{"compound": "cubic SrTiO3 (Pm-3m) with F on 2.08% of the O sites (1.0×10²¹ cm⁻³)", "system": "periodic array of neutral dopants, at the undoped r2SCAN lattice, no spin-orbit coupling", "method": "r²SCAN", "remark": "not checked against measurements; forms that distort the whole host were lower", "number of delocalised electrons contributed per dopant": 1}
{"compound": "P6_3mc InN with a substitutional O_N concentration of 8.9×10²⁰ cm⁻³ (2.78% of N sites)", "system": "periodically repeated neutral dopants, lattice constants fixed at the undoped r2SCAN values, no SOC", "method": "LAK on r2SCAN geometries", "remark": "not checked against measurements", "number of delocalised electrons contributed per dopant": 1}
{"compound": "hexagonal ZnO (P63mc) with Ti substituting for 6.25% of the Zn atoms (2.6×10²¹ cm⁻³)", "system": "periodic array of neutral dopants, undoped r2SCAN lattice, site symmetry m, no SOC", "method": "TASK on r2SCAN geometries", "remark": "not checked against measurements; another form is close in energy, and other methods may prefer it; one dopant per cell can't show mixed charge states", "number of delocalised electrons contributed per dopant": 1}
{"compound": "P6_3mc ZnO with a substitutional Lu_Zn concentration of 5.9×10²⁰ cm⁻³ (1.39% of Zn sites)", "system": "periodically repeated neutral dopants, lattice constants fixed at the undoped r2SCAN values, no SOC", "method": "LAK on r2SCAN geometries", "remark": "not checked against measurements", "number of delocalised electrons contributed per dopant": 1}
{"compound": "sulfur-doped InSb (F-43m) with a dopant concentration of 4.5×10²⁰ atoms/cm³ (3.12% of the antimony replaced)", "system": "ordered doping with neutral centers, lattice parameters constrained to undoped r2SCAN+rVV10 values, excluding spin-orbit coupling", "method": "TASK on r2SCAN geometries", "remark": "not checked against measurements", "number of delocalised electrons contributed per dopant": 1}
{"compound": "wurtzite CdS (P63mc) with I on 1.39% of the S sites (2.8×10²⁰ cm⁻³)", "system": "periodic array of neutral dopants, at the undoped r2SCAN+rVV10 lattice, no spin-orbit coupling", "method": "LAK on r2SCAN geometries", "remark": "not checked against measurements", "number of delocalised electrons contributed per dopant": 1}
{"compound": "heavily As-doped diamond (Fd-3m, doping concentration 2.8 × 10²¹ cm⁻³, 1.56% of C lattice sites)", "system": "periodically repeated neutral dopants, lattice constants fixed at the undoped r2SCAN values, no SOC", "method": "TASK on r2SCAN geometries", "remark": "not checked against measurements", "number of delocalised electrons contributed per dopant": 1}
{"compound": "S-doped BP (F-43m, 6.25% of P sites substituted, 2.7×10²¹ cm⁻³)", "system": "periodically repeated neutral dopants, lattice constants fixed at the undoped r2SCAN values, no SOC", "method": "TASK on r2SCAN geometries", "remark": "not checked against measurements", "number of delocalised electrons contributed per dopant": 1}
{"compound": "CdS:Al (wurtzite, P6₃mc) with Al replacing 2.78% of the Cd atoms (5.5×10²⁰ cm⁻³)", "system": "ordered doping with neutral centers, lattice parameters constrained to undoped r2SCAN+rVV10 values, excluding spin-orbit coupling", "method": "HSE06 on r2SCAN geometries", "remark": "not checked against measurements", "number of delocalised electrons contributed per dopant": 1, "computed undoped host band gap [eV]": 2.215}
{"compound": "MgZnO2 (Pmc2₁) with 3.12% Mo on the Mg site, 6.6×10²⁰ Mo atoms/cm³", "system": "ordered alloy, periodic array of neutral dopants, at the undoped r2SCAN lattice, site symmetry 1, no spin-orbit coupling", "method": "LAK on r2SCAN geometries", "remark": "not checked against measurements; another form is close in energy, and other methods may prefer it; one dopant per cell can't show mixed charge states", "number of delocalised electrons contributed per dopant": 1}
{"compound": "Zn2SnO4 (P4122) with Ta on 6.25% of the Sn sites (7.7×10²⁰ cm⁻³)", "system": "periodic array of neutral dopants, at the undoped r2SCAN lattice, no spin-orbit coupling", "method": "r²SCAN", "remark": "not checked against measurements", "number of delocalised electrons contributed per dopant": 1}
{"compound": "substitutionally Se-doped InAlP2 (P-4m2, 1.56% of P sites, 3.4×10²⁰ cm⁻³)", "system": "periodically doped ordered alloy, neutral impurities, r2SCAN cell parameters from before doping, excluding SOC", "method": "TASK on r2SCAN geometries", "remark": "not checked against measurements", "number of delocalised electrons contributed per dopant": 1}
{"compound": "MgZnO2 (Pmc21) with Al replacing 6.25% of the Mg atoms, i.e. 1.3×10²¹ Al atoms per cm³", "system": "periodically doped ordered alloy, neutral impurities, r2SCAN cell parameters from before doping, excluding SOC", "method": "HSE06 on r2SCAN geometries", "remark": "not checked against measurements", "number of delocalised electrons contributed per dopant": 1, "computed undoped host band gap [eV]": 3.844}
{"compound": "3C polytype of SiC (F-43m) with sulfur substituting for 3.12% of the carbon at a dopant density of 1.5×10²¹ cm⁻³", "system": "periodically repeated neutral dopants, lattice constants fixed at the undoped r2SCAN values, no SOC", "method": "LAK on r2SCAN geometries", "remark": "not checked against measurements", "number of delocalised electrons contributed per dopant": 2}
{"compound": "I-doped β-Ga2O3 (C2/m, 5.56% of O sites substituted, 3.2×10²¹ cm⁻³)", "system": "neutral dopants repeated periodically, site with 3 Ga neighbors of which 1 tetrahedral, r2SCAN lattice constants of the undoped host, SOC neglected", "method": "LAK on r2SCAN geometries", "remark": "not checked against measurements", "number of delocalised electrons contributed per dopant": 1}
{"compound": "InGaZnO4 (R3m) with Ge on 11.1% of the Zn sites (1.4×10²¹ cm⁻³)", "system": "crystal with Ga and Zn in separate layers, periodic array of neutral dopants, at the undoped r2SCAN lattice, site symmetry m, no spin-orbit coupling", "method": "HSE06 on r2SCAN geometries", "remark": "not checked against measurements", "number of delocalised electrons contributed per dopant": 2, "computed undoped host band gap [eV]": 2.995}
{"compound": "lead-doped InAs (F-43m) with a dopant concentration of 2.8×10²⁰ atoms/cm³ (1.56% of the indium replaced)", "system": "ordered doping with neutral centers, lattice parameters constrained to undoped r2SCAN+rVV10 values, excluding spin-orbit coupling", "method": "LAK on r2SCAN geometries", "remark": "not checked against measurements; one dopant per cell can't show mixed charge states; dopant states pin the Fermi level, so the carrier count is an estimate", "number of delocalised electrons contributed per dopant": 0.16}
{"compound": "wz-CdS (P6_3mc) with In substituting on 6.25% of the Cd sites, 1.2×10²¹ cm⁻³", "system": "ordered doping with neutral centers, lattice parameters constrained to undoped r2SCAN+rVV10 values, excluding spin-orbit coupling", "method": "HSE06 on r2SCAN geometries", "remark": "not checked against measurements; one dopant per cell can't show mixed charge states", "number of delocalised electrons contributed per dopant": 1}
{"compound": "CdSe:Cl (wurtzite, P6₃mc) with Cl replacing 2.78% of the Se atoms (4.9×10²⁰ cm⁻³)", "system": "ordered doping with neutral centers, lattice parameters constrained to undoped r2SCAN+rVV10 values, excluding spin-orbit coupling", "method": "r²SCAN", "remark": "not checked against measurements", "number of delocalised electrons contributed per dopant": 1}
{"compound": "anatase TiO2 (I41/amd) with Cl on 1.56% of the O sites (9.1×10²⁰ cm⁻³)", "system": "periodic array of neutral dopants, at the undoped r2SCAN lattice, site symmetry m, no spin-orbit coupling", "method": "TASK on r2SCAN geometries", "remark": "not checked against measurements; another form is close in energy, and other methods may prefer it", "number of delocalised electrons contributed per dopant": 1}
{"compound": "bromine-doped ZnSe (F-43m) with a dopant concentration of 3.4×10²⁰ atoms/cm³ (1.56% of the selenium replaced)", "system": "periodically repeated neutral dopants, lattice constants fixed at the undoped r2SCAN values, no SOC", "method": "LAK on r2SCAN geometries", "remark": "not checked against measurements", "number of delocalised electrons contributed per dopant": 1}
{"compound": "P6_3mc InN with a substitutional Se_N concentration of 8.9×10²⁰ cm⁻³ (2.78% of N sites)", "system": "periodically repeated neutral dopants, lattice constants fixed at the undoped r2SCAN values, no SOC", "method": "HSE06 on r2SCAN geometries", "remark": "not checked against measurements", "number of delocalised electrons contributed per dopant": 1, "computed undoped host band gap [eV]": 0.660}
{"compound": "InSb (F-43m) with Si on 6.25% of the In sites (9.0×10²⁰ cm⁻³)", "system": "periodic array of neutral dopants, at the undoped r2SCAN+rVV10 lattice, no spin-orbit coupling", "method": "r²SCAN", "remark": "not checked against measurements", "number of delocalised electrons contributed per dopant": 1}